Task: estimate the PBEsol ΔSCF on r2SCAN+rVV10 geometries result for a surface W atom (bonded to 10 W, and to F of the adsorbate; 0.1 Å above the adsorbate-free surface's top heavy atom) beside intact adsorbed HF on uncovered (110) face of tungsten (coverage 0.88 per nm²) (remark: its lab check passed, but had no case like this; at best metastable, as a reacted form is lower).
Answer: W 4f7/2 core-level binding energy relative to E_F (calibrated against one experimental peak) 31.34 eV and W 4f7/2 relative binding energy (substrate line set to zero) -0.05 eV